Within DFT-r2SCAN, the (11-2) surface of CoNi7Si8 (P-1) (no spin) is found to have a surface energy per unit area of 2.08 J m-2.

triclinic Hf22 N16 O24 Sn1 U1 (P1, No. 1) was studied in r²SCANh (remark: the magnetic order is undecided), where its magnetic moment per atom equals 0.03 Bohr magnetons per atom.

tetragonal C3 Li2 Mg1 (P-4n2, No. 118) was studied in r²SCAN+rVV10, where its volume per atom equals 10.8 Å^3/atom.

Within a learned potential, on a structure that the potential relaxed and DFT didn't, IrSi2 (Pnnm) is found to have a volume after relaxation with a machine-learning interatomic potential instead of DFT of 15.26 Å^3/atom, an E_f (MLIP energy and geometry, not DFT-relaxed) of -0.385 eV atom⁻¹ and an energy relative to competing phases from a machine-learning potential, on a geometry optimized with the potential but not with DFT of 152 meV atom⁻¹.

Within r²SCAN+rVV10, trigonal In1 S3 Sc1 (P3m1, No. 156) is found to have a volume per atom of 23.4 Å^3/atom.

Within DFT-r2SCAN, the (201) surface of Nb4O5 (P42/nmc) is found to have an Ead (intact CH4, r2SCAN) of -0.14 eV.

Within HSE06, as a correction to r²SCAN+rVV10, the (001) facet of orthorhombic Ag1 Cs2 Nb1 S4 (Fddd, No. 70) (against: InP) (remark: about 0.6 eV less on a face of like energy) is found to have an IP_HSE06 of 5.15 eV and an electron affinity χ calculated with HSE06 of 1.97 eV.

Within DFT-HSE06, rhombohedral Ir1 O6 Sc3 (R-3, No. 148) is found to have a calculated minimum direct energy gap of 3.87 eV.

CaSn3F12 (P21) was studied in DFT-HSE06, where its calculated band gap equals 4.88 eV.

Within DFT-r2SCAN, RbInO2 (R-3m) is found to have a magnetic moment per atom of 0.00 Bohr magnetons per atom.

Within DFT-r2SCAN, triclinic Ge8 H1 Mo4 Si8 Tc4 (P1, No. 1) (no spin) is found to have a volume per atom of 14.2 Å^3/atom.

Within DFT-r2SCAN, the (110) facet of monoclinic Ir2 La3 O1 (C2/c, No. 15) is found to have a DFT-r2SCAN adsorption energy of atomic hydrogen of -0.90 eV, an adsorption energy of CO calculated with the r²SCAN functional of -2.26 eV and a ΔE(H*) − ΔE(CO*) computed with r2SCAN of 1.35 eV.

Within r²SCAN+rVV10, the (0001) facet of rhombohedral B1 O1 (R-3m, No. 166) is found to have an ionisation energy of 6.72 eV.

The (010) facet of monoclinic O8 Ta2 Zn3 (C2/c, No. 15) was studied in DFT-r2SCAN, where its surface energy per unit area equals 0.94 J m-2.

Within DFT-r2SCAN, trigonal O6 Rb1 Sc1 Zr2 (P-31m, No. 162) is found to have a dominant facet family's share of the equilibrium crystal shape (ECS) area of 59 %, an elongation of the equilibrium crystal shape of 1 and a formation energy of a 5-nanometer particle of -3.296 eV atom⁻¹.

Within r²SCAN+U, tetragonal Cr1 La1 O4 (I41/a, No. 88) is found to have a largest site-resolved magnetic moment of 0.79 μB, a saturation magnetic polarisation Js of 0.15 T and a FM stabilisation energy against the most favourable competing order of 1 meV per magnetic atom.